Computed values

Within r2SCAN-D4//ωB97X-D3(BJ), electron-attachment-induced CF3 loss from gas-phase SnH2(CF3) giving SnH2⁻ (remark: not checked against measurements) is found to have a 0 K thermochemical limit for the reaction of 0.30 eV.